First-principles data

When an O atom (neighbours In at 2.19 Å (which has 6 O), In at 2.20 Å (5 O), In at 2.25 Å (6 O), In at 2.30 Å (6 O); 2.02 Å from the defect) at an O vacancy (charge +2; the missing O was bonded to 2 In and 2 Ga; nearest metals Ga at 2.3 Å, Ga at 2.3 Å, In at 2.4 Å, In at 2.4 Å and In at 3.6 Å) in amorphous InGaO_x (In/Ga = 2/1) (broadening of 1 eV, energy axis shifted so the ZnO peak matches experiment) is calculated with r2SCAN with a full core hole (remark: not checked against measurements; a learned potential made the glass), the O K-edge XAS peak cross-section (1st of 2 peaks) is 1.41 Mb and the peak absorption cross section at the oxygen K edge (2nd peak out of 2) is 0.71 Mb.
We ran DD-PBE0 on HSE06 geometries on a Pt-for-Al substitution (Pt_Al) in wurtzite AlN in P6₃mc, no. 186 (charge +2, spin 1/2, about Cs symmetry, nucleus: Pt with 4 N at 1.97 to 2.03 Å, part of the defect and with the most spin) (remark: transition-metal guests' couplings missed their lab check; much of the isotropic part may be the PAW potential's error; the orbital term is left out, and may be large) and found that its isotropic ¹⁹⁵Pt hyperfine coupling constant A_iso is -852 MHz.
We ran PBEsol on HSE06 geometries on vanadium (V, which isn't a vacancy) on Sn's site in rutile SnO2 in P42/mnm (charge 0, spin 1/2, about D2h symmetry, nucleus: O with 3 Sn at 2.05 to 2.06 Å, 3.63 Å from the atom with the most spin, mean of 4 alike) and found that its isotropic ¹⁷O hyperfine constant A_iso is -0.78 MHz, its anisotropic ¹⁷O hyperfine coupling constant b (A∥ = a + 2b) is -0.12 MHz, its CQ(¹⁷O) is 6.62 MHz and its integrated spin magnetization in the atom's Voronoi volume is 0.000 electrons.
When a Pb-for-Mg substitution (Pb_Mg) in ordered Mg₀.₁₂₅Zn₀.₈₇₅Se in F4̄3m, no. 216 (alloy with ordered site occupancies) is calculated with HSE06, the spectral width of the emission at T = 300 K (e⁻ capture, initial q = +1) is 0.31 eV.
When vacancy-assisted Pd migration in HfC in Fm3̄m, no. 225 (on the Hf sublattice, in a pair with one Hf vacancy) is calculated with r2SCAN (remark: not checked against measurements), the vacancy–solute binding energy, positive for attraction is 1.98 eV.
When a Br-for-F substitution (Br_F) in trigonal YOF is calculated with DD-RSH-CAM (remark: a charge may not be stable; the carriers may be the host's own; the host's gap may be too wide), the trap level Et − Ev (+1/+2) is 2.09 eV and the trap depth Ec − Et (+1/+2) is 6.43 eV.
We ran PBEsol on Ti at the Ir(111)/TaN(0001) coincidence interface with Ta-terminated WC-type TaN (solute coverage 1 atom per 1.02 nm², 16:13 coincidence cell, 13.9° rotation, TaN strained 2.7% and 2.7%) (remark: the same calculation in r2SCAN missed its lab check; an idealized interface, with no sites tried inside the TaN; the conductor would break within itself first) and found that its Rice-Wang change in work of separation per solute atom, solute on the Ir fracture surface (negative if embrittling) is -0.34 eV.
We ran PBEsol (partly with r2SCAN force constants) + T-matrix and Boltzmann transport on P on Ga's site in ZnInGaO4 in R3m (ordered model, charge +2, no free-carrier scattering, 1e20 defects/cm³) (remark: the same calculation in r2SCAN missed its lab check on dopants that give free carriers; the defect's scattering is probably a little low; the real, disordered material conducts heat much less well) and found that its κL ∥ c at 300 K is 15.4 W/m-K.
When a gallium dangling bond back-bonded to three nitrogen atoms near the interface of SiO₂ on polar GaN faces (0.7 Å into the GaN from interface 1, the Ga face, (0001), of GaN against SiO2, total charge 0, reaction: Ga-H → bare Ga + H on a nearby anion) is calculated with r2SCAN (remark: one path at one site in one model; more than one step, with one saddle converged; only H's modes are counted; not checked against measurements), the ΔE_ZPE‡ (forward, H) is -0.050 eV, the zero-point energy contribution to the forward reaction barrier for deuterium is -0.035 eV, the ΔZPE of the reverse barrier with hydrogen is -0.135 eV, the ΔZPE of the reverse barrier with deuterium is -0.096 eV, the change in reaction energy due to zero-point energy, for hydrogen is 0.086 eV and the change in reaction energy due to zero-point energy, deuterated is 0.061 eV.
We ran r2SCAN+rVV10 on the reaction B-N + HBr → B-Br + H-N of one molecule with one B-N bond in amorphous SiBCN with 8% H (modelled as Si28B24N54C8H10) (at one 1.47 Å bond picked for a low product, with the attacked B bonded to 3 N, and the leaving N to 3 B at angles of 96° and 118° to the bond, before the molecule comes) (remark: the glass is a bond-switching model) and found that its Bader atomic charge Q of the attacked boron centre is 2.28 e and its Bader charge of the leaving nitrogen is -2.25 e.
We ran HSE06 on S on O's site next to Sn on Hf's site in monoclinic HfO2 in P21/c (in its lowest form at each charge) (remark: its two charges lie on unlike sites or axes; not checked against measurements) and found that its trap level Et − Ev (0/+2) is 1.80 eV, its pressure coefficient of ε(+2/0) − EV is 5 meV/GPa and its pressure dependence of the (+2/0) level depth below EC, d(EC − ET)/dP is -4 meV/GPa.
When atomic copper adsorbed on the (100) surface of TiN in Fm3̄m, no. 225 (step-site Cu bonded to 1 step-edge Ti plus 1 step-bottom Ti, non-reconstructed (501) slab, steps ∥ [010], 10.5 Å terraces, 8.4 Å of step per adsorbate) is calculated with PBEsol (remark: not checked against measurements; on a coarse k-mesh; may be a saddle), the site energy referenced to the most favourable position at the step is 0.60 eV.
When an O atom (bonded to 4 Hf at 2.11 to 2.36 Å; 2.3 Å from the defect's centre; 5.2 Å into the monoclinic HfO2 from the interface) at an O vacancy (charge +1; spin moment 1 μB; 5.9 Å into the monoclinic HfO2 from the interface) in a stack of m-HfO₂(001) on a-SiO₂ is calculated with PBEsol ΔSCF on HSE06 geometries (remark: atoms' shifts narrowly missed their lab check; one small model of the interface), the initial-state part of the O 1s XPS chemical shift, measured from the mean line position within the monoclinic HfO₂ with the defect absent is 0.83 eV and the O 1s final-state shift relative to the mean line of the defect-free monoclinic HfO₂ interior is -0.09 eV.
We ran PBEsol on r2SCAN geometries on vacancy-assisted Cu migration in Pd₂Si in P6̄2m, no. 189 (on the Pd sublattice, in a pair with one Pd vacancy) (remark: not checked against measurements) and found that its vacancy–solute binding energy, positive for attraction is 0.06 eV.
We ran rev-vdW-DF2 with HSE06 band edges on Er on Zr's site in HfZrO4 in P21 (an ordered alloy, with the pure elements as reservoirs) (remark: the guest's 4f shell is frozen; not checked against measurements) and found that its E_form (EF at midgap) is 0.53 eV and its stable charge state q at midgap EF is -1 e.
We ran HSE06-D3(BJ)//r2SCAN+rVV10 with a ωB97M-V cluster correction on the reaction Si-H* + VCl4 → Si-VCl3* + HCl (ligand exchange on a hydrogen-ended surface) on Si(100)-(2×1), with one H on each dimer atom (1.18 nm² cell) (remark: not checked against measurements) and found that its activation energy from the adsorbed state is 1.38 eV, its ETS relative to separated reactants is 0.93 eV, its Eb,rev referenced to the adsorbed products is 0.80 eV and its energetic span of the reaction path, desorption included (largest rise from any state to a later one) is 1.38 eV.